First-principles data

Formula; System; Theory; Remark; lg(k_rev/s⁻¹), T = 250 °C
bare Cu(111); "reaction Hf(NEtMe)4 → C12H31HfN4* + H* (by C-H scission; Hf(NEtMe)4 = tetrakis(ethylmethylamido)hafnium) at a full inhibitor layer of acetic acid (bound by AcOH → C2H3O2* + ½ H2; 6.7 per nm²), less one molecule per cell,, 1.48 nm² cell, gas at 10 Pa"; transition-state theory on optB88-vdW//r2SCAN+rVV10; "not checked against measurements; a product has no bond to the surface, and might desorb; an unconfirmed saddle; the inhibitors move aside, over an unknown barrier; with estimated vibrations"; 5.7